Crystal	Theory	Result
C (0001) (P6₃/mmc) deposited on HfS₃ (001) (P2₁/m)	r2SCAN+rVV10	d_min (film–substrate) 3.29 Å; potential step due to the interface dipole -0.758 eV
Ti₃InN (100) (Pm3̄m) deposited on C (100) (Fd3̄m)	r2SCAN+rVV10	d_min (film–substrate) 2.01 Å
Cu (100) (Fm3̄m) deposited on Bi₂SiO₅ (100) (Cmc2₁)	r2SCAN+rVV10	d_min (film–substrate) 1.94 Å; potential step due to the interface dipole 0.776 eV
ZrB₂ (112̄0) (P6/mmm) deposited on BaCu₂O₂ (001) (I4₁/amd), coincidence cell 2	r2SCAN+rVV10	d_min (film–substrate) 1.96 Å; potential step due to the interface dipole 1.43 eV
HfH₂ (101) (I4/mmm) deposited on ScAl₃N₄ (010) (Cm) [wurtzite (11-20)]	r2SCAN+rVV10	d_min (film–substrate) 2.06 Å; potential step due to the interface dipole 0.697 eV
Pnma Cr3C2(001) on F-43m CdS(110)	r2SCAN+rVV10	d_min (film–substrate) 2.19 Å; potential step due to the interface dipole 0.314 eV
Mo (100) (Im3̄m) deposited on BaNiO₃ (101̄0) (P6₃/mmc)	r2SCAN+rVV10	d_min (film–substrate) 1.76 Å; potential step due to the interface dipole 1.47 eV
Pb (111) (Fm3̄m) deposited on YInO₃ (112̄0) (P6₃cm)	r2SCAN+rVV10	d_min (film–substrate) 2.34 Å; potential step due to the interface dipole 0.235 eV
PtCoO₂ (011̄2) (R3̄m) deposited on HfO₂ (110) (Fm3̄m)	r2SCAN+rVV10	d_min (film–substrate) 1.83 Å; potential step due to the interface dipole 1.00 eV
AlInP₂ (100) (P4̄m2) [zincblende (110)] deposited on SiO₂ (100) (I4̄2d)	r2SCAN+rVV10	d_min (film–substrate) 1.68 Å
HoHg (100) (Pm3̄m) deposited on RbAlF₄ (001) (P4/mbm)	r2SCAN+rVV10	d_min (film–substrate) 3.60 Å; potential step due to the interface dipole 0.855 eV
Pt (111) (Fm3̄m) deposited on KLaO₂ (0001) (R3̄m)	r2SCAN+rVV10	d_min (film–substrate) 3.27 Å; potential step due to the interface dipole 4.00 eV